[rev-vdW-DF2] solid W(C8H10NO)2O2 (C8H10NO has SMILES CC(C)([O-])c1ccccn1), molecular crystal, space group Pbca, 8 formula units per primitive cell: mean W-O bond length = 1.854 Å, mean W-N bond length = 2.353 Å, shortest intermolecular O-H contact = 2.31 Å, shortest intermolecular H-H contact = 2.11 Å, shortest intermolecular C-H contact = 2.73 Å, shortest intermolecular W-C contact = 4.06 Å